With r2SCAN+SOC, we obtain for Na$_2$AgAcCl$_6$ in R3 a valence-band spin splitting of 7 meV and a conduction-band spin splitting of 0.00 meV.